orthorhombic Cd₈La₂LiZn (Pmm2) | DFT-PBEsol (remark: doubtful: the cell and its end members may not have kept one structure) | ΔE_mix vs. Pmma Cd₄LaZn and Pmma Cd₄LaLi 1.852 meV/atom